Computed values

formula & space group & case & functional & result \\
\hline
cubic K2SiF6 & - & uniaxial strain ε = -0.8% along [001] & PBE+D3 & energy difference ΔE with respect to the unstrained lattice 0.172 meV per atom; tension-positive uniaxial stress -0.190 GPa \\
WS2 & - & two-dimensional (2D) nanosheet, +1% equibiaxial in-plane strain & GFN1-xTB (tight binding) & energy difference ΔE with respect to the unstrained lattice 2.542 meV per atom; average in-plane stress (tensile positive) 1.342 N/m \\
h-WO3 & P6/mmm, #191 & uniaxial strain ε = +0.8% along [0001] & PET-OMAD-S (machine-learned potential) & energy difference ΔE with respect to the unstrained lattice 1.628 meV per atom; tension-positive uniaxial stress 4.294 GPa \\
trigonal MgCdZn8O10 & P3m1, #156 & uniaxial strain ε = +1% along [1-100] & PBEsol & energy difference ΔE with respect to the unstrained lattice 0.379 meV per atom; tension-positive uniaxial stress 1.092 GPa \\